Calculated properties

- Cd2ZnSeSTe in Imm2: r2SCAN meta-GGA highest zone-centre vibration of the computed cell 276.8 cm⁻¹, energy of mixing from Cd2ZnS2Te and Cd2ZnSe2Te in the I-4m2 structure 3.138 meV/atom
- Au2AgIn2Sn in #115, -2.25% (001) biaxial strain, out-of-plane dimension fixed: HSE06 hybrid DFT (remark: without LO-TO splitting) highest zone-center phonon frequency 162 cm⁻¹
- Li2CrOCl5 in Cm: r2SCAN meta-GGA (remark: without LO-TO splitting) highest zone-center phonon frequency 1079 cm⁻¹
- AgCuAl2Se4 in #121: r2SCAN meta-GGA lattice constant a 5.595 Å, lattice constant c 11.77 Å, density 4.878 g/cm³, mean distance to the nearest neighbour 2.444 Å